formula; space group; method; remark; formation energy from the elements [eV/atom]
monoclinic YNbO4; P2/c; DFT-PBEsol; -; -3.25
tetragonal Tl2TaSI5; I4mm; DFT-r2SCAN; -; -0.80
monoclinic ZrScRh10; C2/m; DFT (LDA); doubtful: it includes the strain energy of another functional's geometry; -0.39
ZrTa2W3; P4/mmm; optB86b-vdW; -; 0.02
monoclinic Zn2PbSeS3; Cm; PBEsol+D3; -; -0.48
monoclinic Rb2PbCd2Te4; C2/m; DFT-HSE06; -; -0.79
cubic K2SBr6; Fm-3m; PET-MAD-S 1.6 (machine-learned potential); -; -1.03
cubic NbTa2; Fd-3m; rMS-RPBEl; -; 0.14
monoclinic Hf2TiS5Se; Cm; HSE06+D3(BJ); -; -1.72
tetragonal ordered TaGe0.25Si1.75; P4mm; DFT-PBEsol; -; -0.47
orthorhombic Mo2RuNi; Cmmm; RPA@PBEsol; doubtful: it includes the strain energy of another functional's geometry; 0.05
trigonal SrLaPt2Sb2; P-3m1; DFT-PBEsol; -; -1.06